PBEsol ΔSCF on r²SCAN+rVV10 geometries predicts that a Se atom (bonded to 2 H, and to Hf of the surface) of intact adsorbed H2Se on amorphous HfO2 with 6.7 OH per nm² (coverage 0.84 per nm²) (remark: not checked against measurements; one small patch, and a learned potential made the glass) has a ΔBE(Se 3d5/2) vs. gas-phase H2Se (reference Se bonded to 2 H) of -1.59 eV.